{"formula": "4H diamond (C)", "sg": "P63/mmc", "case": "(0001) surface, 8.3 Å film, hydrogen-capped", "xc": "DFT-PBEsol", "surface energy referenced to the bulk and molecular H₂ [J/m^2]": -0.993}
{"formula": "TiPdGe", "sg": "P-62m", "case": "Sb substituting for Ge (next to 6 Pd and 3 Ti), 1 in 9", "xc": "MS2", "DOS within ~0.4 eV of EF [states/eV per atom]": 0.566}